{"compound": "LuPt2Ni", "space_group": "#123", "method": "GGA-PBEsol", "mean atomic volume [Å3/atom]": 15.4}
{"compound": "WTa", "space_group": "Cmm2", "method": "TPSS", "mean density of states in a window of roughly ±0.2 eV centred on E_F [states/eV per atom]": 0.731}
{"compound": "ordered MgIn1.5Ga0.5O4", "space_group": "#166", "method": "r2SCAN0", "computed minimum direct band gap [eV]": 4.867}
{"compound": "In3NAsSb", "space_group": "#8", "system": "ordered Cm structure with 33% unlike-atom pairs", "method": "HSEsol", "computed energy gap [eV]": 0.00}
{"compound": "YbPt3B2", "space_group": "#191", "method": "GGA-PBEsol", "G_Hill [GPa]": 111.1, "aggregate Young's modulus Y (VRH) [GPa]": 285.2, "C11 [GPa]": 379.3, "C12 [GPa]": 135.0, "C13 [GPa]": 141.8, "C33 [GPa]": 379.8}
{"compound": "PbTiAs2O8", "space_group": "#12", "system": "(010) plane strained biaxially by +4.5%, remaining dimensions unchanged", "method": "r²SCAN", "remark": "doubtful", "conduction-band effective mass [m_0]": 1.37}
{"compound": "SmCo3B2", "space_group": "#191", "method": "GGA-PBEsol", "a-axis lattice constant [Å]": 5.048, "c [Å]": 2.892, "mass per unit volume [g/cm^3]": 9.075, "average distance from each atom to its closest neighbor [Å]": 2.193, "experimental value": "a = 5.101 Å (298 K)"}
{"compound": "La2YScO6", "space_group": "#187", "method": "HSEsol", "computed energy gap [eV]": 2.95}
{"compound": "thortveitite (Sc2Si2O7)", "space_group": "C2/m", "system": "at 7.5 GPa", "method": "HSE06+BSE", "ground-state direct-exciton binding energy [eV]": 1.138, "energy of the lowest optically active exciton [eV]": 6.081, "real part of the complex refractive index at 589 nm with excitonic effects": 1.876, "experimental value": "Sc2Si2O7 (thortveitite, C2/m) at ambient pressure: refractive index = 1.793 (single crystal, at 589 nm, middle principal value)"}
{"compound": "AlSBr", "space_group": "C2/m", "method": "G0W0+BSE", "ground-state direct-exciton binding energy [eV]": 0.845, "real part of the complex refractive index at 589 nm with excitonic effects": 1.885}
{"compound": "Fe2MnPdNi4", "space_group": "#123", "method": "SevenNet-0 (machine-learned potential)", "remark": "without LO-TO splitting", "highest Γ-point phonon frequency [cm-1]": 272}
{"compound": "Ni3Cu3Ga2", "space_group": "#47", "system": "(010)-plane biaxial strain: -3%", "method": "GGA-PBEsol", "computed energy gap [eV]": 0.00}
{"compound": "PtMn", "space_group": "#123", "system": "under uniaxial strain of +1.5% in the [100] direction", "method": "HSE", "remark": "doubtful: the run may have ended in a false, metastable or unconverged electronic or spin state", "mean density of states in a window of roughly ±0.4 eV centred on E_F [states/eV per atom]": 0.233, "largest on-site spin moment [μB]": 4.417, "experimental value": "unstrained PtMn (P4/mmm): ordered moment = 4.3 μB (for Mn, atomically ordered)"}
{"compound": "InGa3As2P2", "space_group": "Pmm2", "method": "r²SCAN", "computed minimum direct band gap [eV]": 1.068}
{"compound": "Al2Se3", "space_group": "#109", "method": "WC", "hole eff. mass (directional harmonic avg.) [m_0]": 0.537}
{"compound": "ZnHfO3", "space_group": "R-3c", "method": "GGA-PBEsol", "formation enthalpy [eV atom⁻¹]": -2.72}
{"compound": "L10 CoPt", "system": "magnetic moments in a 120° spiral", "method": "GGA-PBEsol", "remark": "doubtful", "relative energy vs. the run started with all spins parallel [meV per Co atom]": 198.4}
{"compound": "CrInTe4", "space_group": "#10", "method": "GGA-PBEsol", "mean density of states in a window of roughly ±0.4 eV centred on E_F [states/eV per atom]": 0.520, "largest on-site spin moment [μB]": 2.601}
{"compound": "Pt3Fe4", "space_group": "#146", "method": "PET-OMat-S (machine-learned potential)", "bulk modulus B_0 [GPa]": 167}
{"compound": "ordered Ge0.5Si0.5O2", "space_group": "#109", "system": "(001)-plane biaxial strain: +1.5%", "method": "r²SCAN", "E(ε) − E(0) [meV atom⁻¹]": 5.247, "average of the two in-plane principal stresses (tension taken as positive) [GPa]": 6.298}
{"compound": "ordered CdSe0.5Te0.5", "space_group": "#156", "method": "GGA-PBEsol", "G_Hill [GPa]": 13.91, "aggregate Young's modulus Y (VRH) [GPa]": 37.86, "C11 [GPa]": 64.88, "C12 [GPa]": 38.07, "C13 [GPa]": 31.97}
{"compound": "Zr3Se2", "space_group": "I4/mmm", "system": "at 4.5 GPa", "method": "GFN1-xTB (tight binding)", "mean density of states in a window of roughly ±0.2 eV centred on E_F [states/eV per atom]": 2.784}
{"compound": "Au3Mg", "space_group": "#139", "system": "under uniaxial strain of +1% in the [001] direction", "method": "r²SCAN", "mean density of states in a window of roughly ±0.2 eV centred on E_F [states/eV per atom]": 0.282, "⟨v_F⟩ [10⁵ m/s]": 12.17, "E(ε) − E(0) [meV atom⁻¹]": 0.247, "applied uniaxial stress (σ > 0 for tension) [GPa]": 0.531}
{"compound": "C10H6Ga2F4N4", "space_group": "C2/m", "method": "r2SCAN+D3(BJ)", "a-axis lattice constant [Å]": 10.60, "b-axis lattice constant [Å]": 9.319, "c [Å]": 6.217, "mass per unit volume [g/cm^3]": 2.167, "average distance from each atom to its closest neighbor [Å]": 1.308, "angle between the a and c axes of the conventional cell [degrees]": 97.03}
{"compound": "RuCoNi2Si8", "space_group": "#166", "system": "at a pressure of 6 GPa", "method": "LDA", "mean density of states in a window of roughly ±0.4 eV centred on E_F [states/eV per atom]": 0.259}
{"compound": "MgHF", "space_group": "#129", "method": "r²SCAN", "formation enthalpy [eV atom⁻¹]": -1.93}
{"compound": "W2NbS5Te", "space_group": "#156", "method": "rVV10", "mean atomic volume [Å3/atom]": 20.2}
{"compound": "MgZr4In5", "space_group": "#123", "method": "OFR2", "mean density of states in a window of roughly ±0.2 eV centred on E_F [states/eV per atom]": 0.565}
{"compound": "LaMnSbO6", "space_group": "#149", "system": "(0001)-plane biaxial strain: +1%", "method": "mBEEF", "largest on-site spin moment [μB]": 2.816}
{"compound": "RhCu5", "space_group": "#65", "method": "PET-OMat-S (machine-learned potential)", "G_Hill [GPa]": 49.28, "aggregate Young's modulus Y (VRH) [GPa]": 133.9, "Poisson's ratio (Hill)": 0.359, "polycrystalline longitudinal sound velocity [km s⁻¹]": 4.862, "polycrystalline transverse sound velocity [km s⁻¹]": 2.280, "θ_D from the mean sound velocity [K]": 331.2}
{"compound": "Mn2Pt2Ni7", "space_group": "#12", "method": "GGA-PBEsol", "magnetic moment per atom [μB/atom]": 1.00}
{"compound": "Mn2N", "space_group": "#60", "system": "magnetic ordering: ferromagnetic", "method": "r²SCAN", "mean density of states in a window of roughly ±0.4 eV centred on E_F [states/eV per atom]": 0.474, "spin polarization ratio near the Fermi energy [%]": -3.93, "largest on-site spin moment [μB]": 2.678, "experimental value": "Mn2N (orthorhombic, Pbcn): ordered moment = 1.6 μB (for Mn, 120 K)"}